When hydrogen in an interstitial position in Ba2GaInO5 (Imma) is calculated with r2SCAN with HSE06 band edges, the transition level below conduction band (+1/-1) is 0.53 eV.

We ran r2SCAN+rVV10 with HSE06 band edges on monolayer BiOBr on CoSi2(111) (remark: this method failed a lab check: a barrier's change between two contacts, against spectra) and found that its electron barrier is -0.057 eV.

We ran r2SCAN+U on Mn2O6SnZn (R3) and found that its rms displacement along one axis at 298 K (Zn) is 0.082 Å, its rms displacement along one axis at 298 K (Mn) is 0.066 Å, its rms displacement along one axis at 298 K (Sn) is 0.062 Å and its rms displacement along one axis at 298 K (O) is 0.076 Å.

When AlAu2Ca (Pnma) is calculated with r²SCAN, the field gradient Vzz (Au) is -25.2 ×10²¹ V/m² and the field gradient's asymmetry (Au) is 0.82.

When FeSbV (P-3m1) is calculated with r²SCAN, the field gradient Vzz (Fe) is 5.60 ×10²¹ V/m², the field gradient's asymmetry (Fe) is 0.00, the field gradient Vzz (Sb) is 2.06 ×10²¹ V/m², the field gradient's asymmetry (Sb) is 0.00, the quadrupole coupling size (Sb) is 27.1 MHz and the highest NQR line (Sb) is 8.12 MHz.

We ran r²SCAN on CInIrY2 (P4/mmm) and found that its field gradient Vzz (Ir) is -54.8 ×10²¹ V/m², its field gradient's asymmetry (Ir) is 0.00, its quadrupole coupling size (Ir) is 1082 MHz and its highest NQR line (Ir) is 541 MHz.

We ran r2SCAN+rVV10 on TaN(11-20) [P-62m] with a Mg(0001) [P63/mmc] overlayer and found that its contact potential is -1.25 eV.

When Ba3La4O9 (R3) is calculated with GW (G0W0 from r2SCAN), the theoretical band gap is 4.7 eV.